Computed values

## Ca2MgAgN (P4/mmm, tetragonal)
DFT-r2SCAN results
ε_2 at 3 eV excluding the intraband (Drude) term: 8.1
ε_2 at 5 eV excluding the intraband (Drude) term: 3.2

## WAl3 (C2/m, monoclinic)
DFT-r2SCAN results
ε_2 at 3 eV excluding the intraband (Drude) term: 23
ε_2 at 5 eV excluding the intraband (Drude) term: 17

## CuAu3Al (C2/m, monoclinic)
DFT-r2SCAN results
ε_2 at 3 eV excluding the intraband (Drude) term: 9.3
ε_2 at 5 eV excluding the intraband (Drude) term: 5.2

## LaPd5P2 (Immm, orthorhombic)
DFT-r2SCAN results
ε_2 at 3 eV excluding the intraband (Drude) term: 10
ε_2 at 5 eV excluding the intraband (Drude) term: 6.4

## NdAu2Ge2 (I4/mmm, tetragonal)
DFT-r2SCAN results
ε_2 at 0.5 eV excluding the intraband (Drude) term: 18
ε_2 at 0.75 eV excluding the intraband (Drude) term: 25
ε_2 at 1 eV excluding the intraband (Drude) term: 30
ε_2 at 1.25 eV excluding the intraband (Drude) term: 26
ε_2 at 1.5 eV excluding the intraband (Drude) term: 22
ε_2 at 2 eV excluding the intraband (Drude) term: 16

## La3Rh2Pd2Ge4 (Immm, orthorhombic)
DFT-r2SCAN results
ε_2 at 3 eV excluding the intraband (Drude) term: 11
ε_2 at 5 eV excluding the intraband (Drude) term: 7.7

## Ba2Mg3GaGe4 (P-4m2, tetragonal)
DFT-r2SCAN results
ε_2 at 3 eV excluding the intraband (Drude) term: 19
ε_2 at 5 eV excluding the intraband (Drude) term: 6.3

## HfZrC (P3m1, trigonal)
DFT-r2SCAN results
ε_2 at 0.5 eV excluding the intraband (Drude) term: 29
ε_2 at 0.75 eV excluding the intraband (Drude) term: 30
ε_2 at 1 eV excluding the intraband (Drude) term: 30
ε_2 at 1.25 eV excluding the intraband (Drude) term: 13
ε_2 at 1.5 eV excluding the intraband (Drude) term: 10
ε_2 at 2 eV excluding the intraband (Drude) term: 13

## Y3ZnAl3Sn2 (P-62m, hexagonal)
DFT-r2SCAN results
ε_2 at 0.5 eV excluding the intraband (Drude) term: 22
ε_2 at 0.75 eV excluding the intraband (Drude) term: 17
ε_2 at 1 eV excluding the intraband (Drude) term: 23
ε_2 at 1.25 eV excluding the intraband (Drude) term: 27
ε_2 at 1.5 eV excluding the intraband (Drude) term: 32
ε_2 at 2 eV excluding the intraband (Drude) term: 30

## ScCu5Au6 (Cmmm, orthorhombic)
DFT-r2SCAN results
ε_2 at 3 eV excluding the intraband (Drude) term: 12
ε_2 at 5 eV excluding the intraband (Drude) term: 5.7

## Y2TiPt3Si4 (P-4m2, tetragonal)
DFT-r2SCAN results
ε_2 at 3 eV excluding the intraband (Drude) term: 11
ε_2 at 5 eV excluding the intraband (Drude) term: 8.6

## Zr3Tc (Immm, orthorhombic)
DFT-r2SCAN results
ε_2 at 3 eV excluding the intraband (Drude) term: 22
ε_2 at 5 eV excluding the intraband (Drude) term: 9.9

## CeNi3 (P63/mmc)
DFT-r2SCAN results
ε_2 at 3 eV excluding the intraband (Drude) term: 19
ε_2 at 5 eV excluding the intraband (Drude) term: 7.8

## Sr4PdPt (I41/amd)
DFT-r2SCAN results
ε_2 at 3 eV excluding the intraband (Drude) term: 2.7
ε_2 at 5 eV excluding the intraband (Drude) term: 4.7

## Mo2Ni5Pt2 (C2/m)
DFT-r2SCAN results
ε_2 at 3 eV excluding the intraband (Drude) term: 22
ε_2 at 5 eV excluding the intraband (Drude) term: 7.3

## Cu2CoGa (P4/mmm, tetragonal)
DFT-r2SCAN results
ε_2 at 3 eV excluding the intraband (Drude) term: 12
ε_2 at 5 eV excluding the intraband (Drude) term: 8.2

## Ta4Mo (I4/m)
DFT-r2SCAN results
ε_2 at 0.5 eV excluding the intraband (Drude) term: 93
ε_2 at 0.75 eV excluding the intraband (Drude) term: 47
ε_2 at 1 eV excluding the intraband (Drude) term: 38
ε_2 at 1.25 eV excluding the intraband (Drude) term: 24
ε_2 at 1.5 eV excluding the intraband (Drude) term: 17
ε_2 at 2 eV excluding the intraband (Drude) term: 17

## Sc3HfPt2 (Pmc21, orthorhombic)
DFT-r2SCAN results
ε_2 at 0.5 eV excluding the intraband (Drude) term: 50
ε_2 at 0.75 eV excluding the intraband (Drude) term: 34
ε_2 at 1 eV excluding the intraband (Drude) term: 22
ε_2 at 1.25 eV excluding the intraband (Drude) term: 19
ε_2 at 1.5 eV excluding the intraband (Drude) term: 20
ε_2 at 2 eV excluding the intraband (Drude) term: 19

## Sc6GeS5 (C2/m, monoclinic)
DFT-r2SCAN results
ε_2 at 0.5 eV excluding the intraband (Drude) term: 15
ε_2 at 0.75 eV excluding the intraband (Drude) term: 4.7
ε_2 at 1 eV excluding the intraband (Drude) term: 2.4
ε_2 at 1.25 eV excluding the intraband (Drude) term: 1.7
ε_2 at 1.5 eV excluding the intraband (Drude) term: 1.6
ε_2 at 2 eV excluding the intraband (Drude) term: 3.9

## La2NiCu3Ge4 (P-4m2, tetragonal)
DFT-r2SCAN results
ε_2 at 3 eV excluding the intraband (Drude) term: 11
ε_2 at 5 eV excluding the intraband (Drude) term: 8.6

## Ag2AuGe (C2/c)
DFT-r2SCAN results
ε_2 at 3 eV excluding the intraband (Drude) term: 7.8
ε_2 at 5 eV excluding the intraband (Drude) term: 5.0

## CaY5Zn6 (Cmmm)
DFT-r2SCAN results
ε_2 at 3 eV excluding the intraband (Drude) term: 13
ε_2 at 5 eV excluding the intraband (Drude) term: 4.6

## LiPuRuRh (F-43m, cubic)
DFT-r2SCAN results
ε_2 at 3 eV excluding the intraband (Drude) term: 20
ε_2 at 5 eV excluding the intraband (Drude) term: 11

## HfIrCu (Cmcm)
DFT-r2SCAN results
ε_2 at 0.5 eV excluding the intraband (Drude) term: 95
ε_2 at 0.75 eV excluding the intraband (Drude) term: 48
ε_2 at 1 eV excluding the intraband (Drude) term: 32
ε_2 at 1.25 eV excluding the intraband (Drude) term: 20
ε_2 at 1.5 eV excluding the intraband (Drude) term: 21
ε_2 at 2 eV excluding the intraband (Drude) term: 19